Formula, System, Method, Shortest Si_ads–Pd_surf bond distance [Å]
SiH2(NHtBu)2 adsorbed on bare Pd(111), "coverage 0.61 per nm², reacted: split into SiC8H20N2 (on Pd) and 2 × H (on Pd), 2 Si-H bonds opened", rev-vdW-DF2, 2.29